First-principles data

HSE06 run on Au3Sn2Ge2 (C2/m), (001) surface, 18.7 Å film (remark: doubtful: it includes the strain energy of another functional's geometry) finished: γ_surf = 0.8 J m⁻²
HSE06+D3 run on MgWO4 (C2/c), sheet, 1 layer finished: ionization potential (IP) = 9.5 eV